potassium chloride (KCl$_2$) (space group No. 12), (010) surface, film 8.7 angstroms in thickness
functional: LDA
calculated band gap: 1.8 eV

La2Zn4Al3Si (space group P-4m2), neutral Si vacancy, 40-atom cell
functional: HSE06
density of states within about 0.4 eV of the Fermi level: 0.258 states/eV per atom

hafnium zirconium titanium telluride (HfZr$_2$TiTe$_8$) (space group No. 10), two-dimensional structure, layer number N = 1
functional: r2SCAN+D3(BJ)
mean distance to the nearest neighbour: 2.838 Å
height between the outermost atoms: 3.577 Å
lattice constant a: 6.805 Å
lattice constant b: 7.878 Å

barium scandium telluride (BaScTe$_3$) (space group No. 12), (110) surface, film 11.0 angstroms in thickness
functional: HISS+SOC
remark: doubtful: it includes the strain energy of another functional's geometry
surface energy: 0.2 J/m2

barium cobalt arsenide (BaCo$_6$As$_4$) (space group No. 139)
functional: SevenNet-0 (machine-learned potential)
volume: 16 Å³/atom

GaNbO4 (space group P2/c), Ta substituting for Nb, 1 in 8
functional: GW (G₀W₀@r2SCAN)
calculated widest gap near the Fermi level: 4.884 eV
calculated gap between filled and empty levels: 4.884 eV

inverse Heusler CoMn$_2$Si (space group No. 216)
functional: r2SCAN
remark: doubtful
density of states within about 0.4 eV of the Fermi level: 0.456 states/eV per atom
spin polarisation near the Fermi level: 97.72 %
largest spin moment on one atom: 2.921 μB

PdTe2 (space group P-3m1), Ag substituting for Pd, 1 in 9
functional: optB86b-vdW
density of states within about 0.4 eV of the Fermi level: 0.507 states/eV per atom

magnesium heptaboride (space group No. 12), Te-for-Mg substitution (12-fold site), site fraction 1/8
functional: r2SCAN
substitution energy: 8.9 eV

barium silver antimonide (BaAg$_3$Sb$_2$) (space group No. 12)
functional: PET-OMAD-S (machine-learned potential)
volume: 25 Å³/atom

lanthanum iron aluminum carbide (La$_2$FeAlC) (space group No. 123)
functional: PBEsol
bulk modulus: 88 GPa

AgAlO2 (space group P63/mmc), Cr substituting for Ag, 1 in 8
functional: r2SCAN+rVV10
net spin moment of the cell: 5 μB
largest spin moment on one atom: 3.460 μB